At the PBEsol on HSE06 geometries level, C on O's site next to Ca on Hf's site in monoclinic HfO2 [P21/c] (charge 0, spin 1, on the O site with 3 Hf at a mean 2.08 Å, about C1 symmetry, nucleus: Hf with 6 O at 2.10 to 2.17 Å and 1 C at 2.34 Å, 2.34 Å from the atom with the most spin) shows a Voronoi atomic spin population ρ of 0.090 electrons.
At the r2SCAN on HSE06 geometries level, Zr-site La next to Hf-site W in ordered Hf₀.₅Zr₀.₅O₂ [Pc, No. 7] (polar orthorhombic phase, Hf and Zr in alternate (001) planes, charge -2, spin 3/2, about C1 symmetry, nucleus: O with 1 Hf at 2.03 Å and 2 Zr at 2.04 to 2.15 Å, 2.85 Å from the atom with the most spin) shows a Voronoi atomic spin population ρ of 0.039 electrons.
According to DD-PBE0 on HSE06 geometries, Zr-site Co in monoclinic ZrO₂ (charge +1, spin 2, about C1 symmetry, nucleus: Zr with 7 O at 2.04 to 2.28 Å, 3.15 Å from the atom with the most spin) (remark: a lower, rearranged state exists; the ground state is unsure) has a Voronoi atomic spin population ρ of 0.000 electrons.
At the r2SCAN on HSE06 geometries level, a substitutional Mn atom in Ge-I (at the measured lattice, charge -1, spin 2, about Cs symmetry, nucleus: Ge with 4 Ge at 2.43 to 2.46 Å, 4.01 Å from the atom with the most spin, mean of 2 alike) shows a Voronoi atomic spin population ρ of 0.014 electrons.